DFT results

Task: estimate the PBEsol + Landauer transport result for the Σ25 (430)[001] symmetric tilt grain boundary in fluorite CoSi2 (remark: the same calculation in r2SCAN missed its lab check on pure metals' clean boundaries; a lower structure may exist; may depend on the cell's size; its magnetic state is unsure).
Answer: spin-up areal resistance 2.80 fΩ m² and spin-down areal resistance 2.80 fΩ m²

Q: What does PBEsol + Landauer transport give for the C54 TiSi2(001) / 4 atomic planes of hcp Ti(0001) / C54 TiSi2(001) junction (bottom/middle/top, coincidence cell of 7:19:7 surface cells, strained by ≤ 1.2%, close-packed rows at 11° (middle vs bottom) and 11° (top vs middle), c > b > a) (remark: the same calculation in r2SCAN missed its lab check on sharp joins of pure metals; an idealized interface; its magnetic state is unsure; a lower structure may exist)?
A: The spin-up areal resistance is 7.30 fΩ m² and the spin-down areal resistance is 7.30 fΩ m².

Q: What does PBEsol + Landauer transport give for Co on the Al site at the Σ3 (112)[1-10] symmetric tilt grain boundary of CsCl-type RuAl (with 2.29 solute atoms per square nanometre) (remark: the same calculation in r2SCAN missed its lab check on pure metals' clean boundaries; what a magnetic solute adds depends strongly on the functional; the functionals differ on the solute's moment; may not be converged)?
A: The spin-up areal resistance is 1.95 fΩ m² and the spin-down areal resistance is 2.29 fΩ m².

Task: estimate the r2SCAN + Landauer transport result for the fcc Cu(111) / 45.2 O atoms per nm² / fcc Cu(111) junction (listed from the bottom up, close-packed rows parallel, the two leads aligned) (remark: this method missed its lab check on sharp joins of pure metals; an idealized interface; a lower structure may exist).
Answer: spin-up areal resistance 1130 fΩ m² and spin-down areal resistance 24.8 fΩ m²

Q: What does PBEsol + Landauer transport give for Co at the Σ5 (001) twist grain boundary in fcc Rh (substituting for Rh, 2.77 solute atoms per nm²) (remark: the same calculation in r2SCAN missed its lab check on pure metals' clean boundaries; what a magnetic solute adds depends strongly on the functional; may not be converged)?
A: The spin-up areal resistance is 0.998 fΩ m² and the spin-down areal resistance is 0.891 fΩ m².

Task: estimate the r2SCAN + Landauer transport result for Co at the Σ9 (114)[1-10] symmetric tilt boundary in body-centred cubic W (substitutional at W site, 1.17 solute atoms/nm²) (remark: this method missed its lab check on pure metals' clean boundaries; the functionals differ widely on the added resistance; what a magnetic solute adds depends strongly on the functional; the functionals differ on the solute's moment; may not be converged).
Answer: spin-up areal resistance 2.74 fΩ m² and spin-down areal resistance 2.60 fΩ m²

Q: What does PBEsol + Landauer transport give for the bcc Mo(110) / D022 Al3V(112) junction (lower crystal first, 11:3 ratio of surface cells, max. strain 0.7%, 18° between close-packed directions of adjacent crystals) (remark: the same calculation in r2SCAN missed its lab check on sharp joins of pure metals; an idealized interface; sensitive to the cell, as the crystal has few channels; its magnetic state is unsure)?
A: The spin-up areal resistance is 18.0 fΩ m² and the spin-down areal resistance is 18.1 fΩ m².

Q: What does PBEsol + Landauer transport give for the bcc Mo(110) / 15 atomic planes of O-terminated monoclinic MoO2(010) / bcc Mo(110) junction (stack listed bottom to top, 12:3:12 surface unit cells, maximum strain 2.8%, twist between close-packed rows of successive crystals 12° then 12°) (remark: the same calculation in r2SCAN missed its lab check on sharp joins of pure metals; an idealized interface; a layer is distorted or partly rebuilt; its magnetic state is unsure)?
A: The spin-up areal resistance is 8.88 fΩ m² and the spin-down areal resistance is 8.88 fΩ m².

Q: What does r2SCAN + Landauer transport give for the bcc Mo(110) / 44.3 O atoms per nm² / bcc W(110) junction (bottom-up layer order, up to 0.3% applied strain, close-packed rows parallel) (remark: this method missed its lab check on sharp joins of pure metals; an idealized interface; a lower structure may exist)?
A: The spin-up areal resistance is 27.3 fΩ m² and the spin-down areal resistance is 208 fΩ m².

Q: What does PBEsol + Landauer transport give for Co at the Σ11 (113) symmetric tilt boundary about [1-10] in fcc Ir (substitutional at Ir site, 1.17 solute atoms/nm²) (remark: the same calculation in r2SCAN missed its lab check on pure metals' clean boundaries; what a magnetic solute adds depends strongly on the functional; may not be converged)?
A: The spin-up areal resistance is 0.643 fΩ m² and the spin-down areal resistance is 0.581 fΩ m².

Task: estimate the LDA + Landauer transport result for Co substituting for Al at the Σ5 (310)[001] symmetric tilt grain boundary in CsCl-type NiAl (1.29 solute atoms per nm²) (remark: the same calculation in r2SCAN missed its lab check on pure metals' clean boundaries; the functionals differ widely on the added resistance; what a magnetic solute adds depends strongly on the functional; may not be converged).
Answer: spin-up areal resistance 1.10 fΩ m² and spin-down areal resistance 1.48 fΩ m²

Q: What does r2SCAN + Landauer transport give for the bcc Mo Σ5 (310)[001] symmetrical tilt grain boundary containing Mn (substitutional at Mo site, 1.27 solute atoms/nm²) (remark: this method missed its lab check on pure metals' clean boundaries; the functionals differ widely on the added resistance; what a magnetic solute adds depends strongly on the functional; the functionals differ on the solute's moment; may not be converged)?
A: The spin-up areal resistance is 1.61 fΩ m² and the spin-down areal resistance is 1.43 fΩ m².

Task: estimate the PBEsol + Landauer transport result for the interface formed by two C54-structured TiSi2 (001) surfaces separated by a layer of oxygen (28.8 atoms/nm²) (stack reads bottom to top, no relative rotation of close-packed rows, lattice constants a < b < c) (remark: the same calculation in r2SCAN missed its lab check on sharp joins of pure metals; an idealized interface; tunneling, so only an order of magnitude; its magnetic state is unsure; a lower structure may exist).
Answer: spin-up areal resistance 1460 fΩ m² and spin-down areal resistance 1460 fΩ m²

Q: What does LDA + Landauer transport give for Mn substituting for Sc at the Σ5 (210)[001] symmetric tilt grain boundary in L12 Al3Sc (2.68 solute atoms per nm²) (remark: the same calculation in r2SCAN missed its lab check on pure metals' clean boundaries; what a magnetic solute adds depends strongly on the functional; may not be converged)?
A: The spin-up areal resistance is 4.05 fΩ m² and the spin-down areal resistance is 3.73 fΩ m².

Task: estimate the PBEsol + Landauer transport result for the Σ3 (110) twist grain boundary in bcc V (remark: the same calculation in r2SCAN missed its lab check; its magnetic state is unsure).
Answer: spin-up areal resistance 0.856 fΩ m² and spin-down areal resistance 0.856 fΩ m²

Task: estimate the PBEsol + Landauer transport result for Mn replacing Ni at a (110) twin boundary in NiSi (MnP-type) (with 2.94 solute atoms per square nanometre) (remark: the same calculation in r2SCAN missed its lab check on pure metals' clean boundaries; the functionals differ widely on the added resistance; what a magnetic solute adds depends strongly on the functional; the functionals differ on the solute's moment; may not be converged).
Answer: spin-up areal resistance 3.15 fΩ m² and spin-down areal resistance 3.25 fΩ m²

Q: What does PBEsol + Landauer transport give for Co at the symmetric tilt GB in hcp Ru with boundary plane (10-12) and tilt axis [1-210] (substitutional at Ru site, 1.46 solute atoms/nm²) (remark: the same calculation in r2SCAN missed its lab check on pure metals' clean boundaries; what a magnetic solute adds depends strongly on the functional; the functionals differ on the solute's moment; may not be converged; its magnetic state is unsure)?
A: The spin-up areal resistance is 1.05 fΩ m² and the spin-down areal resistance is 1.05 fΩ m².

Q: What does PBEsol + Landauer transport give for the bcc Mo(110) / 45.5 O atoms per nm² / hcp Ru(0001) junction (lower crystal first, 14:15 ratio of surface cells, max. strain 1.4%, 11° between close-packed directions of adjacent crystals) (remark: the same calculation in r2SCAN missed its lab check on sharp joins of pure metals; an idealized interface; its magnetic state is unsure; a lower structure may exist)?
A: The spin-up areal resistance is 12.9 fΩ m² and the spin-down areal resistance is 12.9 fΩ m².

Q: What does LDA + Landauer transport give for the (22-43)[1-100] symmetric tilt grain boundary in hcp Ti (remark: the same calculation in r2SCAN missed its lab check; its magnetic state is unsure)?
A: The spin-up areal resistance is 4.97 fΩ m² and the spin-down areal resistance is 4.97 fΩ m².

Q: What does r2SCAN + Landauer transport give for the Σ51 (551)[1-10] symmetric tilt grain boundary in rock-salt TiN (remark: this method missed its lab check on pure metals' clean boundaries; may not be converged)?
A: The spin-up areal resistance is 0.940 fΩ m² and the spin-down areal resistance is 1.09 fΩ m².

Task: estimate the PBEsol + Landauer transport result for the C54 TiSi2(001) / 4 atomic planes of hcp Ti(0001) / bcc Mo(110) junction (bottom/middle/top, coincidence cell of 7:19:21 surface cells, strained by ≤ 2.9%, close-packed rows at 11° (middle vs bottom) and 0° (top vs middle), c > b > a) (remark: the same calculation in r2SCAN missed its lab check on sharp joins of pure metals; an idealized interface; its magnetic state is unsure; a lower structure may exist).
Answer: spin-up areal resistance 7.98 fΩ m² and spin-down areal resistance 7.98 fΩ m²

Task: estimate the LDA + Landauer transport result for the B20 CoSi(001) / one sheet of graphene / B20 CoSi(001) junction (listed bottom to top, matched 4:15:4 in surface cells, largest strain 1.5%, twist angles 7° then 7° between close-packed rows of neighbouring layers, using the sheet's zigzag rows) (remark: the same calculation in r2SCAN missed its lab check on sharp joins of pure metals; an idealized interface; sensitive to the cell, as the crystal has few channels; its magnetic state is unsure; a lower structure may exist).
Answer: spin-up areal resistance 1260 fΩ m² and spin-down areal resistance 1270 fΩ m²

Q: What does r2SCAN + Landauer transport give for the bcc W(110) / B20 CoSi(001) junction (listed from the bottom up, matched at 8:3 surface cells, strained by up to 1.9%, each crystal's close-packed rows turned from the last one's by 10°) (remark: this method missed its lab check on sharp joins of pure metals; an idealized interface; sensitive to the cell, as the crystal has few channels)?
A: The spin-up areal resistance is 52.0 fΩ m² and the spin-down areal resistance is 56.4 fΩ m².

Q: What does LDA + Landauer transport give for Co substituting for Al at the (211) twin boundary in θ-CuAl2 (with 2.71 solute atoms per square nanometre) (remark: the same calculation in r2SCAN missed its lab check on pure metals' clean boundaries; may include another fault beside the boundary; what a magnetic solute adds depends strongly on the functional; the functionals differ on the solute's moment; may not be converged; its magnetic state is unsure)?
A: The spin-up areal resistance is 2.58 fΩ m² and the spin-down areal resistance is 2.58 fΩ m².